1. Cu₃SiO₄ in #67: DFT-HSE06 theoretical energy band gap 2.1 eV